Computed values

1. monoclinic B2Ca3PdPt6 (C2/m), Au_Pt, 1 in 18: r²SCAN+rVV10+SOC (remark: doubtful: it includes the strain energy of another functional's geometry) substitution energy 0.85 eV
2. hexagonal In2MnZr6 (P-62m): DFT (PBEsol) E_form -0.26 eV atom⁻¹